Calculated properties

NiRuHf$_2$ [#123], on the lattice of Hf2RuRh | r2SCAN meta-GGA | near-Fermi-level density of states (DOS, window half-width ≈ 0.2 eV) 0.683 states/eV per atom | ⟨v$_F$⟩ 4.067 10⁵ m/s | direction-averaged ω$_p$ 4.764 eV | Drude plasma frequency for light polarized in the basal plane 4.345 eV | c-axis Drude plasma frequency 5.506 eV | bulk resistivity × MFP, directional mean 10.65 10⁻¹⁶ Ω m²
B$_2$PSb [#12] | GGA-PBEsol | near-Fermi-level density of states (DOS, window half-width ≈ 0.2 eV) 0.384 states/eV per atom | ⟨v$_F$⟩ 10.06 10⁵ m/s
C54 TiSi$_2$, -1.2% uniaxial strain along [100] | HSEsol | near-Fermi-level density of states (DOS, window half-width ≈ 0.2 eV) 0.284 states/eV per atom | ΔE vs. the undeformed cell 2.027 meV atom⁻¹ | tension-positive uniaxial stress -4.045 GPa
RuCa$_2$N$_2$ [#139] | HSE06 hybrid DFT (remark: doubtful) | near-Fermi-level density of states (DOS, window half-width ≈ 0.2 eV) 0.103 states/eV per atom
Heusler Fe$_2$MnSi, -0.8% biaxial strain in the (110) plane | WC | near-Fermi-level density of states (DOS, window half-width ≈ 0.2 eV) 0.985 states/eV per atom | ⟨v$_F$⟩ 1.331 10⁵ m/s | spin polarisation in the vicinity of the Fermi level 98.06 % | max. atomic spin moment m$_s$ 2.305 Bohr magnetons
ZnGa3Al4 [Imm2] | r2SCAN meta-GGA | near-Fermi-level density of states (DOS, window half-width ≈ 0.2 eV) 0.336 states/eV per atom
Al4N2PSb [Pm] | r2SCAN meta-GGA | near-Fermi-level density of states (DOS, window half-width ≈ 0.2 eV) 0.104 states/eV per atom
AlGa$_3$N$_3$Sb [#160] | HSE06 hybrid DFT (remark: doubtful) | near-Fermi-level density of states (DOS, window half-width ≈ 0.2 eV) 0.112 states/eV per atom
BaIr2Cu [R3m] | WC | near-Fermi-level density of states (DOS, window half-width ≈ 0.2 eV) 1.079 states/eV per atom | ⟨v$_F$⟩ 2.415 10⁵ m/s
WRuCN [#31] | LAK | near-Fermi-level density of states (DOS, window half-width ≈ 0.2 eV) 0.409 states/eV per atom
IrMo$_3$ [#223], +2% uniaxial strain along [111], other dimensions held | r2SCAN meta-GGA | near-Fermi-level density of states (DOS, window half-width ≈ 0.2 eV) 1.069 states/eV per atom | ΔE vs. the undeformed cell 7.932 meV atom⁻¹ | tension-positive uniaxial stress 8.038 GPa
Ga$_4$Sb$_3$P [#215], -4.5% uniaxial strain along [111] | AM05+SOC | near-Fermi-level density of states (DOS, window half-width ≈ 0.2 eV) 0.043 states/eV per atom
AlCu$_2$Ir [#216] | r2SCAN+rVV10 | near-Fermi-level density of states (DOS, window half-width ≈ 0.2 eV) 0.338 states/eV per atom | ⟨v$_F$⟩ 7.532 10⁵ m/s
epsilon-FeSi-type NiSi, +2.4% uniaxial strain along [111], other dimensions held | r2SCAN meta-GGA | near-Fermi-level density of states (DOS, window half-width ≈ 0.2 eV) 0.320 states/eV per atom | ΔE vs. the undeformed cell 5.910 meV atom⁻¹ | tension-positive uniaxial stress 6.739 GPa
Al$_2$RuTi$_3$ [#123] | HSE06 hybrid DFT | near-Fermi-level density of states (DOS, window half-width ≈ 0.2 eV) 0.828 states/eV per atom | elastic constant C$_{11}$ 250.7 GPa | elastic constant C$_{12}$ 77.75 GPa | elastic constant C$_{13}$ 129.2 GPa | elastic constant C$_{33}$ 104.1 GPa | elastic constant C$_{44}$ -59.12 GPa
Pt$_5$Ag [#12] | r2SCAN meta-GGA | near-Fermi-level density of states (DOS, window half-width ≈ 0.2 eV) 1.160 states/eV per atom
GaAgPdBa [#160] | HISS+SOC | near-Fermi-level density of states (DOS, window half-width ≈ 0.2 eV) 0.449 states/eV per atom | ⟨v$_F$⟩ 6.712 10⁵ m/s
Cu$_4$BaAs$_2$ [#65], -1.2% biaxial strain in the (100) plane | HSE06 hybrid DFT | near-Fermi-level density of states (DOS, window half-width ≈ 0.2 eV) 0.298 states/eV per atom | mean biaxial stress (tension positive) -1.700 GPa
Mo$_3$GeSi$_2$ [#123] | TM | near-Fermi-level density of states (DOS, window half-width ≈ 0.2 eV) 1.060 states/eV per atom
Ta2WRh [Fm-3m] | LDA (VWN) | near-Fermi-level density of states (DOS, window half-width ≈ 0.2 eV) 0.931 states/eV per atom | ⟨v$_F$⟩ 3.572 10⁵ m/s
HfAl2Mn3 [P4/mmm] | GGA-PBEsol (remark: doubtful: it relaxed to a cell whose proportions differ from the given one's by over 8%) | near-Fermi-level density of states (DOS, window half-width ≈ 0.2 eV) 0.864 states/eV per atom | spin polarisation in the vicinity of the Fermi level -71.67 % | max. atomic spin moment m$_s$ 2.001 Bohr magnetons
Zr2MoPt [Fm-3m] | GGA-PBEsol | near-Fermi-level density of states (DOS, window half-width ≈ 0.2 eV) 0.435 states/eV per atom | ⟨v$_F$⟩ 4.398 10⁵ m/s | G$_{VRH}$ 75.98 GPa | modulus of elasticity (Hill average) 200.2 GPa | elastic constant C$_{11}$ 290.8 GPa | elastic constant C$_{12}$ 128.3 GPa
B19 PdTi [#51] | DFT-LDA | near-Fermi-level density of states (DOS, window half-width ≈ 0.2 eV) 1.155 states/eV per atom | ⟨v$_F$⟩ 2.971 10⁵ m/s
Cd$_2$Ti$_3$ [#166] | WC | near-Fermi-level density of states (DOS, window half-width ≈ 0.2 eV) 1.144 states/eV per atom | spin polarisation in the vicinity of the Fermi level 1.74 % | max. atomic spin moment m$_s$ 0.725 Bohr magnetons
ZrPtNiGa [P-6m2] | r2SCAN+SOC | near-Fermi-level density of states (DOS, window half-width ≈ 0.2 eV) 0.522 states/eV per atom
InPt$_3$C [#221] | WC | near-Fermi-level density of states (DOS, window half-width ≈ 0.2 eV) 0.465 states/eV per atom
GaTiSi [#63] | r2SCAN+SOC | near-Fermi-level density of states (DOS, window half-width ≈ 0.2 eV) 0.483 states/eV per atom
Ni$_2$AgMo [#119], on the lattice of MoRuNi2 | WC | near-Fermi-level density of states (DOS, window half-width ≈ 0.2 eV) 1.066 states/eV per atom | ⟨v$_F$⟩ 2.268 10⁵ m/s | max. atomic spin moment m$_s$ 0.000 Bohr magnetons
In$_3$Ni$_2$ [#164], +1.6% uniaxial strain along [11-20] | GGA-PBEsol | near-Fermi-level density of states (DOS, window half-width ≈ 0.2 eV) 0.339 states/eV per atom | ΔE vs. the undeformed cell 1.706 meV atom⁻¹ | tension-positive uniaxial stress 1.921 GPa
Ca2AuGa3 [Cm] | GGA-PBEsol | near-Fermi-level density of states (DOS, window half-width ≈ 0.2 eV) 0.423 states/eV per atom | G$_{VRH}$ 36.95 GPa | modulus of elasticity (Hill average) 92.89 GPa | direction-averaged ω$_p$ 3.926 eV | bulk resistivity × MFP, directional mean 19.11 10⁻¹⁶ Ω m² | Poisson's ratio (Voigt–Reuss–Hill average) 0.257
NiPtCuW [#119] | DFT-LDA | near-Fermi-level density of states (DOS, window half-width ≈ 0.2 eV) 0.792 states/eV per atom | ⟨v$_F$⟩ 2.738 10⁵ m/s
TiSe$_2$ [#141] | r2SCAN meta-GGA | near-Fermi-level density of states (DOS, window half-width ≈ 0.2 eV) 0.231 states/eV per atom